At the PBEsol level, diffusion of the pair of substitutional Cu and a vacancy on Ta sites along the (0001) twin boundary in WC-type TaN (remark: not checked against measurements; not relaxed in its magnetic state) shows a segregation energy from the same defect in bulk TaN (negative if bound) of -1.38 eV.